formula & system & theory & remark & core-level Mo 3d5/2 binding energy (from the Fermi level, calibrated to one measured line) [eV] & core-level Mo 3d5/2 binding-energy shift (relative to the substrate's own line) [eV] \\
\hline
Mo(110) (clean surface) & surface Mo atom (bonded to 10 Mo, and to O of the adsorbate; level with the adsorbate-free surface's top heavy atom; one of 2 alike) beside reacted N2O (split into N2 (on Mo) and O (on Mo)), surface coverage 0.89 nm⁻² & RPBE ΔSCF on r2SCAN+rVV10 geometries & other products may be lower & 227.81 & -0.08 \\